Computed values

| compound | space group | system | method | remark | result |
|---|---|---|---|---|---|
| HgPb$_2$SnTe$_4$ | P4/mmm | +1.5% biaxial strain in the (110) plane | GGA-PBEsol | - | density of states within about 0.2 eV of the Fermi level 0.304 states/eV per atom; energy relative to the unstrained cell 4.887 meV/atom; mean in-plane stress, positive in tension 1.565 GPa |
| C$_2$ScTa | P6$_3$/mmc | +1% biaxial strain in the (11-20) plane, other dimensions held | GGA-PBE | - | density of states within about 0.2 eV of the Fermi level 0.161 states/eV per atom; energy relative to the unstrained cell 3.829 meV/atom; mean in-plane stress, positive in tension 5.246 GPa |
| IrO$_6$PdSr$_2$ | I4/m | on the lattice of Sr2IrNiO6 | GGA-PBE | - | density of states within about 0.2 eV of the Fermi level 0.464 states/eV per atom; spin polarisation near the Fermi level -47.93 %; largest spin moment on one atom 0.982 μB |
| Fe$_3$Mn$_2$Ni$_4$Pd | P4mm | +0.5% uniaxial strain along [110] | GGA-PBE | - | density of states within about 0.2 eV of the Fermi level 0.786 states/eV per atom; spin polarisation near the Fermi level -51.74 %; largest spin moment on one atom 3.533 μB; energy relative to the unstrained cell 0.152 meV/atom; uniaxial stress, positive in tension 0.618 GPa |
| GaH$_2$Te$_2$Y | Pmm2 | - | r²SCAN | - | density of states within about 0.2 eV of the Fermi level 0.187 states/eV per atom |
| GaInSb2 | C2/m | - | GGA-PBEsol | - | density of states within about 0.2 eV of the Fermi level 0.419 states/eV per atom; mean Fermi velocity 9.537 10⁵ m/s |
| Hf$_2$NiSi$_4$Ti | Pm | +1.8% shear strain between [100] and [010] | optB88-vdW | - | density of states within about 0.2 eV of the Fermi level 0.567 states/eV per atom |
| ZrMoN2 | P-6m2 | +0.5% biaxial strain in the (0001) plane | GGA-PBEsol | - | density of states within about 0.2 eV of the Fermi level 0.544 states/eV per atom; mean Fermi velocity 2.748 10⁵ m/s; energy relative to the unstrained cell 0.799 meV/atom; mean in-plane stress, positive in tension 2.220 GPa |
| InAlBi2 | R-3m | - | r²SCAN | - | density of states within about 0.2 eV of the Fermi level 0.573 states/eV per atom; mean Fermi velocity 8.590 10⁵ m/s |
| CoCu$_3$ | Pmm2 | - | GGA-PBEsol | - | density of states within about 0.2 eV of the Fermi level 0.835 states/eV per atom; mean Fermi velocity 2.911 10⁵ m/s; spin polarisation near the Fermi level -54.77 %; largest spin moment on one atom 1.422 μB; Drude plasma energy (mean over directions) 6.024 eV; resistivity times mean free path, ρλ (mean over directions) 7.425 10⁻¹⁶ Ω m² |
| CoCu | P$\bar{6}$m2 | - | LAK | - | density of states within about 0.2 eV of the Fermi level 0.436 states/eV per atom; mean Fermi velocity 5.701 10⁵ m/s; spin polarisation near the Fermi level -39.64 %; largest spin moment on one atom 1.925 μB |
| Ni$_3$Sn$_2$Zn$_3$ | Pmm2 | - | GGA-PBE | - | density of states within about 0.2 eV of the Fermi level 0.447 states/eV per atom |
| rock-salt HfN | Fm-3m | -1.2% biaxial strain in the (001) plane | WC | - | density of states within about 0.2 eV of the Fermi level 0.292 states/eV per atom; mean Fermi velocity 11.17 10⁵ m/s |
| H$_2$InScTe$_2$ | Pmm2 | - | optB88-vdW | doubtful: the k-mesh, or the interpolation on it, may be too coarse | density of states within about 0.2 eV of the Fermi level 0.228 states/eV per atom |
| CSiSn$_2$ | P3m1 | - | LDA | - | density of states within about 0.2 eV of the Fermi level 0.161 states/eV per atom; mean Fermi velocity 3.682 10⁵ m/s |
| Ge3Sn | P-4m2 | -2.4% uniaxial strain along [110] | GGA-PBE | - | density of states within about 0.2 eV of the Fermi level 0.064 states/eV per atom; energy relative to the unstrained cell 3.251 meV/atom; uniaxial stress, positive in tension -1.525 GPa |
| tetragonal Si$_2$W | I4/mmm | -1.5% biaxial strain in the (001) plane | r²SCAN | - | density of states within about 0.2 eV of the Fermi level 0.072 states/eV per atom |
| CSnTi$_2$ | P6$_3$/mmc | on the lattice of Hf2CSn | GGA-PBE | - | density of states within about 0.2 eV of the Fermi level 0.652 states/eV per atom |
| Cu | I4/mmm | at 9 GPa | GGA-PBEsol | - | density of states within about 0.2 eV of the Fermi level 0.296 states/eV per atom; mean Fermi velocity 10.96 10⁵ m/s; enthalpy relative to the hcp structure 30.45 meV/atom |
| GaIn$_3$Pt$_2$ | P$\bar{4}$m2 | - | GGA-PBEsol | - | density of states within about 0.2 eV of the Fermi level 0.411 states/eV per atom |
| CoNiSiSn | P4mm | -0.5% biaxial strain in the (001) plane | PBEsol+SOC | doubtful | density of states within about 0.2 eV of the Fermi level 0.531 states/eV per atom |
| B$_4$Mn$_3$W$_3$ | Amm2 | +3% uniaxial strain along [001] | GGA-PBEsol | - | density of states within about 0.2 eV of the Fermi level 0.575 states/eV per atom; spin polarisation near the Fermi level 16.67 %; largest spin moment on one atom 1.910 μB; energy relative to the unstrained cell 11.00 meV/atom; uniaxial stress, positive in tension 11.46 GPa |
| Ni$_3$Pd$_4$ | R$\bar{3}$m | +3% biaxial strain in the (0001) plane | GGA-PBEsol | - | density of states within about 0.2 eV of the Fermi level 1.606 states/eV per atom; spin polarisation near the Fermi level -70.12 %; largest spin moment on one atom 0.936 μB; energy relative to the unstrained cell 24.28 meV/atom; mean in-plane stress, positive in tension 9.337 GPa |
| rock salt CHf | Fm$\bar{3}$m | -1.5% biaxial strain in the (110) plane | PBE+SOC | - | density of states within about 0.2 eV of the Fermi level 0.137 states/eV per atom |